orthorhombic Tm5Si2Sb2 [#64] was studied in r2SCAN, where its ⟨V_Bader⟩(Tm) equals 17.0 Å^3, its ⟨V_Bader⟩(Si) equals 29.2 Å^3 and its ⟨V_Bader⟩(Sb) equals 39.3 Å^3. Within r2SCAN, monoclinic Ca3Au8Al3 [#12] is found to have a ⟨V_Bader⟩(Ca) of 13.5 Å^3, a ⟨V_Bader⟩(Au) of 27.3 Å^3 and a ⟨V_Bader⟩(Al) of 7.6 Å^3. Within r2SCAN, TaNiB3 [Cmcm] is found to have a ⟨V_Bader⟩(Ta) of 10.9 Å^3, a ⟨V_Bader⟩(Ni) of 9.7 Å^3 and a ⟨V_Bader⟩(B) of 7.7 Å^3. Within r2SCAN, tetragonal TiNb3 [#123] is found to have a ⟨V_Bader⟩(Ti) of 12.3 Å^3 and a ⟨V_Bader⟩(Nb) of 19.6 Å^3.